Calculated properties

formula & space group & method & volume [Å³/atom] \\
\hline
NiCoGeSi & Pmc21 & r²SCAN & 12 \\
half-Heusler BiPtY & - & MACE-MPA-0+D3(BJ) (machine-learned potential) & 25 \\
InGa2PSbAs & P1 & GGA-PBEsol & 25 \\
ordered SnS0.5Se1.5 & Pm & PBE+D3 & 26 \\
ordered CdSe0.5S0.25Te0.25 & Pm & GGA-PBEsol & 28 \\
SnInAu2 & Pmn21 & GGA-PBEsol & 21 \\
ordered Hf0.5Zr0.5Ge0.5Si0.5O4 & I-4 & AM05 & 10 \\
ordered Ta0.75Nb0.25C & Pm-3m & PET-OMat-S (machine-learned potential) & 11 \\